As measured, SiO2 (quartz, P3121) has a mean surface energy of 0.78 J/m² (powder).
Task: estimate the r²SCAN+rVV10 result for the (0001) surface plane of quartz (silicon dioxide) (space group P3<sub>2</sub>21) (7.3 Å thick film) (remark: doubtful: it includes the strain energy of another functional's geometry).
Answer: γ<sub>surf</sub> 2.7 J/m2

As measured, In2Te3 (F-43m) has a density of 5.78 g/cm³ (300 K).
Q: What does r²SCAN give for In2Te3 (space group R-3c)?
A: The lattice parameter a is 7.496 Å, the lattice parameter c is 20.23 Å, the ρ<sub>calc</sub> is 6.197 g/cm³, the average nearest-neighbor distance ⟨d<sub>NN</sub>⟩ is 2.929 Å and the minimum distance between any two atoms is 2.929 Å.

Task: estimate the WC result for Pd5Sn (space group Cmme) (remark: doubtful: it includes the strain energy of another functional's geometry).
Answer: E<sub>f</sub> -0.3 eV atom⁻¹

Task: estimate the MACE-MPA-0 (machine-learned potential) result for a neutral Cu-on-Co antisite (next to 2 Ag, 4 Co and 6 Cu) in Co3Ag2Cu3 (space group Cm) (24-atom cell, from the pure elements).
Answer: defect formation enthalpy ΔH<sub>f</sub> -0.2 eV